* Cs2TiBi2 [Ibam]: PBE heat of formation -0.33 eV per atom
* Cs2AgCuO2 [Amm2]: r2SCAN heat of formation -0.95 eV per atom
* Ba2ZnP2 [Ibam]: LAK heat of formation -1.07 eV per atom
* NaSiO(OH)3 [R3]: r2SCAN+rVV10 heat of formation -1.88 eV per atom